First-principles data

Calculations on SnPd$_{5}$ (010) (space group C2/m) (8.0 Å thick film) with HSE06 (remark: doubtful: it includes the strain energy of another functional's geometry) yield a surface energy of 1.4 J/m².
Calculations on the neutral W vacancy (10-fold site) in W$_{2}$B$_{3}$ (space group Imm2) (25-atom supercell, B-rich conditions) with SevenNet-l3i5 (machine-learned potential) yield a defect formation energy of 0.7 eV.